DFT results

* hcp Ag in P63/mmc, +2.25% shear strain between [0001] and [11-20]: EAM (force field) ΔE vs. the undeformed cell 0.805 meV per atom, shear stress 0.677 GPa
* Ba₄H₄At₃I in I4mm: PET-MAD-S 1.6 (machine-learned potential) lowest zone-centre optic mode frequency (negative when imaginary) 42.33 cm⁻¹